bilayer of α-In2Se3-type Ga2Se3 (fourfold side down) on α-In2Se3-type Ga2Se3 (fourfold side up) in AcBbA CbBaC stacking, sites lettered from the bottom, anions in capitals by rev-vdW-DF2 (remark: not checked against measurements; sensitive to the choice of valence shells) -> energy relative to AcBbA BaAcB stacking -6.44 meV per unit cell, interlayer spacing between the facing atomic planes 3.166 Å
bilayer of α-In2Se3-type Ga2S3 (fourfold side down) on α-In2Se3-type Ga2S3 (fourfold side up) in AcBbA AcCbA stacking, sites lettered from the bottom, anions in capitals by rev-vdW-DF2 (remark: not checked against measurements; sensitive to the choice of valence shells) -> energy relative to AcBbA BaAcB stacking 64.41 meV per unit cell, interlayer spacing between the facing atomic planes 3.763 Å